Q: What does r²SCAN give for olivine-type Cd2GeO4?
A: The surface oxygen vacancy formation energy is 2.83 eV.

Q: What does r²SCAN give for Sc3RhO6 (R-3)?
A: The r2SCAN electronic dielectric constant is 5.07.

Q: What does spin-polarised G0W0@r2SCAN give for ilmenite-type NiMnO3 (R-3) (start: r²SCAN)?
A: The lowest empty d level relative to the conduction band minimum (G0W0 on top of r²SCAN) is 0.00 eV.

Q: What does r²SCAN give for Ni4Al3Si (R3)?
A: The shear modulus G is 96 GPa and the elastic modulus (E) is 244 GPa.

Task: estimate the r²SCAN result for Hg15Cd16MnO16Se16 (P1).
Answer: volume 21.4 Å³ per atom

Q: What does r2SCAN+rVV10 give for a (01-12) slab of berlinite (AlPO4) (P3121)?
A: The surface energy is 1.08 J/m^2.

Task: estimate the r²SCAN result for Heusler Rh2MnSn.
Answer: highest magnetic moment on any atom 4.02 μB, magnetic polarization J 0.96 T, absolute value of the spin polarization at E_F 66 % and energy change from FM to the most stable non-FM ordering 133 meV per magnetic atom
In the lab, it shows a saturation moment per atom of 0.775 μB (L2_1).

Q: What does r2SCAN+rVV10, against HSE06's band edges give for H in an interstitial position in ordered MgSe0.75S0.25 (R3m)?
A: The depth ΔE of the deepest defect level from the closer of E_c and E_v is 1.84 eV, the donor depth below E_c is 1.85 eV, the acceptor transition level relative to the valence band maximum is 1.84 eV and the defect formation energy of interstitial hydrogen in the +1 charge state for E_F at the top of the valence band is 0.20 eV.